DFT results

r2SCAN+SOC predicts that a neutral Bi vacancy (V_Bi) (6-fold site) in Li4Ba3Bi4 [C2/m, no. 12] (33-atom supercell, elemental reference states) (remark: doubtful: it includes the strain energy of another functional's geometry) has a defect formation enthalpy ΔHf of 2.92 eV.

rVV10 predicts that a neutral Ru vacancy (V_Ru) (site 2 of 2) in Ti8Ru3Pd [P4/mmm, no. 123] (48-atom supercell, elemental reference states) (remark: doubtful: it includes the strain energy of another functional's geometry) has a defect formation enthalpy ΔHf of 2.66 eV.

r2SCAN predicts that a neutral Cr antisite on the vanadium site (Cr_V) in VCrMnGe [F-43m, no. 216] (32-atom supercell, elemental reference states) (remark: doubtful: the run may have ended in a false, metastable or unconverged electronic or spin state) has a defect formation enthalpy ΔHf of 1.52 eV.

HSE06 gives a neutral Cl vacancy in RbCaCl3 [R3c] (30-atom cell, from the pure elements) (remark: doubtful: it includes the strain energy of another functional's geometry) a defect formation enthalpy ΔHf of 4.51 eV.